compound, symmetry, case, method, electron affinity χ [eV]
Zn2OS, I-42d, "(110) surface, 8.7 Å film", r²SCAN, 4.03
SrRuPb2O6, P21/c, "(001) surface, 4.1 Å film", GGA-PBEsol, 4.08
In4GaNAs4, I-4, "(100) surface, 4.5 Å film", GGA-PBEsol, 4.58
Fr4RbBr5, Immm, "(001) surface, 12.8 Å film", r2SCAN+rVV10, 1.65